Ag3Pd3Cd2 (Fmmm)
functional: DFT-r2SCAN
atomic volume: 16.8 Å^3/atom

TaRh4Al5(110) surface (P4/mmm), film thickness 6.2 Å
functional: DFT-r2SCAN
theoretical band gap E_g: 0.00 eV

ScSbSe2Te, 2D sheet
functional: DFT-PBEsol
remark: doubtful
CBM depth below vacuum: 3.92 eV

Ca4ZnAl (P4/mmm)
functional: DFT-PBEsol
elastic stiffness coefficient c33: 33.37 GPa
elastic stiffness coefficient c44: 22.04 GPa
isotropic Poisson ratio (VRH): 0.240
longitudinal sound speed in the polycrystalline material: 4.582 km/s
transverse sound velocity v_t of the polycrystalline aggregate: 2.678 km/s
Debye temperature from elastic constants: 286.4 K

Cd4GaP7 (P1), dopants close together
functional: DFT-r2SCAN
theoretical largest energy gap near the Fermi level: 0.455 eV
theoretical E_LUMO − E_HOMO: 0.455 eV

At2Br (C2), 2D sheet, 1L
functional: rev-vdW-DF2
E_vac − E_VBM: 5.93 eV

TaTi2O6 (P-31m)
functional: DFT-PBEsol
formation energy per atom: -2.99 eV/atom

Sn2GeSi (Ama2), neutral germanium monovacancy, supercell size: 32 atoms, reference: pure elements
functional: optPBE-vdW
remark: doubtful: it includes the strain energy of another functional's geometry
ΔE_f: -0.58 eV

Ti2Rh4Ni2B(101) surface (I4/mmm), film thickness 8.8 Å
functional: DFT-PBEsol
γ_surf: 2.49 J m⁻²

stannite-type Cu2HgSiTe4, sulfur-for-tellurium substitution, sublattice concentration 1/16
functional: PET-OMat-S (machine-learned potential)
substitution energy E_sub: -0.30 eV

Ta2Mo (P-3m1), neutral molybdenum monovacancy, supercell size: 36 atoms
functional: r2SCAN+SOC
D(E) averaged from about 0.4 eV below to about 0.4 eV above E_F: 1.012 states/eV per atom

orthorhombic CuGeO3, cadmium-for-germanium substitution, sublattice concentration 1/6
functional: DFT-HSE06
remark: not the ground state
theoretical E_LUMO − E_HOMO: 1.883 eV
total spin moment m_s of the cell: 4 μ_B
maximum local spin moment: 0.783 μ_B

Zr2Mn3Ge4 (Fmmm)
functional: DFT-PBEsol
D(E) averaged from about 0.4 eV below to about 0.4 eV above E_F: 0.522 states/eV per atom
electron spin polarization in an energy window around E_F: 12.10 %
maximum local spin moment: 2.080 μ_B

Mg2LaNi9 (R-3m), neutral nickel monovacancy (site 1 of 3), supercell size: 36 atoms
functional: DFT-r2SCAN
D(E) averaged from about 0.4 eV below to about 0.4 eV above E_F: 0.888 states/eV per atom
electron spin polarization in an energy window around E_F: -44.70 %
total spin moment m_s of the cell: 9.268 μ_B
maximum local spin moment: 0.522 μ_B

MgMoO4 (C2/c), sheet, 2 layers
functional: DFT (LDA)
CBM depth below vacuum: 4.96 eV

Mn3Sn, (10-10)-oriented film, approximately 9 Å thick, with Pb on the outermost Sn sites
functional: BEEF-vdW
magnetic moment: 1.20 μB/atom